{"formula": "gas-phase ion-pair dissociation e⁻ + GeH2F → GeHF⁺ + H⁻ + e⁻", "xc": "r2SCAN-D4//ωB97X-D3(BJ)", "remark": "not checked against measurements", "thermochemical threshold energy at 0 K [eV]": 10.92}
{"formula": "gas-phase dissociative ionization e⁻ + LaMe3 → LaMe2⁺ + CH3 + 2 e⁻", "xc": "B2GP-PLYP-D3(BJ)//ωB97X-D3(BJ)", "remark": "not checked against measurements", "thermochemical threshold energy at 0 K [eV]": 7.87}